We ran r2SCAN+rVV10 on BaCa2PbCl8 [P2/m, monoclinic] and found that its barium 5p occupation number per atom is 6.0, its mean energy of the filled barium 5p states measured from the valence band edge is -10.89 eV, its lead 6s occupation number per atom is 2.0, its mean energy of the filled lead 6s states measured from the valence band edge is -5.70 eV, its lead 6p occupation number per atom is 1.2 and its chlorine 3p occupation number per atom is 5.7.
When GdBi4O8 [Cm] is calculated with r2SCAN, the gadolinium 5d occupation number per atom is 1.1, the centre of gravity of the occupied Gd 5d states with respect to the Fermi energy is -3.52 eV, the gadolinium 4f occupation number per atom is 7.1, the centre of gravity of the occupied Gd 4f states with respect to the Fermi energy is -3.46 eV, the bismuth 6s occupation number per atom is 1.7 and the centre of gravity of the occupied Bi 6s states with respect to the Fermi energy is -9.05 eV.
When Cs4BaV6O18 [R3c, rhombohedral] is calculated with r2SCAN, the cesium 5p occupation number per atom is 6.0, the mean energy of the filled cesium 5p states measured from the valence band edge is -5.56 eV, the barium 5p occupation number per atom is 6.0, the mean energy of the filled barium 5p states measured from the valence band edge is -9.67 eV, the vanadium 3d occupation number per atom is 3.0 and the mean energy of the filled vanadium 3d states measured from the valence band edge is -2.68 eV.
We ran r2SCAN on La3CoAg [Pnma, orthorhombic] and found that its silver 4d occupation number per atom is 9.7 and its centre of gravity of the occupied Ag 4d states with respect to the Fermi energy is -5.13 eV.
We ran r2SCAN on SrPdAl4 [Pmma, orthorhombic] and found that its palladium 4d occupation number per atom is 9.3, its centre of gravity of the occupied Pd 4d states with respect to the Fermi energy is -5.01 eV, its aluminum 3p occupation number per atom is 2.3 and its centre of gravity of the occupied Al 3p states with respect to the Fermi energy is -3.55 eV.
We ran r2SCAN on Hf3Pd2Al7 [R-3m, rhombohedral] and found that its hafnium 5d occupation number per atom is 3.1, its centre of gravity of the occupied Hf 5d states with respect to the Fermi energy is -1.92 eV, its palladium 4d occupation number per atom is 9.3, its centre of gravity of the occupied Pd 4d states with respect to the Fermi energy is -4.21 eV, its aluminum 3p occupation number per atom is 2.3 and its centre of gravity of the occupied Al 3p states with respect to the Fermi energy is -3.81 eV.
We ran r2SCAN+rVV10 on ZrTeSe [P3m1] and found that its zirconium 4d occupation number per atom is 2.8, its tellurium 5s occupation number per atom is 1.8, its centre of gravity of the occupied Te 5s states with respect to the Fermi energy is -11.08 eV, its tellurium 5p occupation number per atom is 4.4, its centre of gravity of the occupied Te 5p states with respect to the Fermi energy is -2.58 eV and its selenium 4p occupation number per atom is 4.5.
We ran r2SCAN on BiTi8O7 [Cmmm, orthorhombic] and found that its oxygen 2p occupation number per atom is 4.9 and its centre of gravity of the occupied O 2p states with respect to the Fermi energy is -6.73 eV.
When Pd2Au3Bi4 [C2/m, monoclinic] is calculated with r2SCAN, the palladium 4d occupation number per atom is 9.4, the centre of gravity of the occupied Pd 4d states with respect to the Fermi energy is -3.12 eV, the gold 5d occupation number per atom is 9.7, the centre of gravity of the occupied Au 5d states with respect to the Fermi energy is -4.34 eV, the bismuth 6s occupation number per atom is 1.9 and the centre of gravity of the occupied Bi 6s states with respect to the Fermi energy is -10.95 eV.
We ran r2SCAN on Ba3BiRh2O9 [P-3m1] and found that its barium 5p occupation number per atom is 5.9, its centre of gravity of the occupied Ba 5p states with respect to the Fermi energy is -11.65 eV, its bismuth 6s occupation number per atom is 1.5, its centre of gravity of the occupied Bi 6s states with respect to the Fermi energy is -8.37 eV, its bismuth 6p occupation number per atom is 1.2 and its centre of gravity of the occupied Bi 6p states with respect to the Fermi energy is -5.27 eV.
We ran r2SCAN+U on TlGdCu2F8 [I422, tetragonal] and found that its thallium 6s occupation number per atom is 1.9, its mean energy of the filled thallium 6s states measured from the valence band edge is -1.43 eV, its thallium 6p occupation number per atom is 0.4, its mean energy of the filled thallium 6p states measured from the valence band edge is -3.48 eV, its gadolinium 5d occupation number per atom is 0.9 and its mean energy of the filled gadolinium 5d states measured from the valence band edge is -4.05 eV.
We ran r2SCAN+U+rVV10 on C6H18N2O10Te2V2 [P2_1/c, monoclinic] and found that its nitrogen 2p occupation number per atom is 3.0, its mean energy of the filled nitrogen 2p states measured from the valence band edge is -6.63 eV, its hydrogen 1s occupation number per atom is 0.6, its mean energy of the filled hydrogen 1s states measured from the valence band edge is -5.23 eV, its vanadium 3d occupation number per atom is 2.9 and its mean energy of the filled vanadium 3d states measured from the valence band edge is -2.82 eV.
We ran r2SCAN on SrIr2SnSb [P4/nmm, tetragonal] and found that its antimony 5s occupation number per atom is 1.6, its centre of gravity of the occupied Sb 5s states with respect to the Fermi energy is -10.61 eV, its antimony 5p occupation number per atom is 3.5 and its centre of gravity of the occupied Sb 5p states with respect to the Fermi energy is -4.43 eV.
We ran r2SCAN on MgAlF5 [Immm, orthorhombic] and found that its aluminum 3p occupation number per atom is 0.5, its mean energy of the filled aluminum 3p states measured from the valence band edge is -3.54 eV, its fluorine 2p occupation number per atom is 5.7 and its mean energy of the filled fluorine 2p states measured from the valence band edge is -2.01 eV.
We ran r2SCAN on Li4GaRh3O8 [R-3m, rhombohedral] and found that its gallium 4s occupation number per atom is 0.6, its mean energy of the filled gallium 4s states measured from the valence band edge is -6.52 eV, its gallium 4p occupation number per atom is 0.7, its mean energy of the filled gallium 4p states measured from the valence band edge is -5.72 eV, its rhodium 4d occupation number per atom is 7.4 and its mean energy of the filled rhodium 4d states measured from the valence band edge is -2.41 eV.
We ran r2SCAN+rVV10 on RbNa2Sn2Br7 [Imm2, orthorhombic] and found that its rubidium 4p occupation number per atom is 6.0, its mean energy of the filled rubidium 4p states measured from the valence band edge is -11.62 eV, its tin 5s occupation number per atom is 1.9, its mean energy of the filled tin 5s states measured from the valence band edge is -5.95 eV, its tin 5p occupation number per atom is 1.5 and its bromine 4p occupation number per atom is 5.5.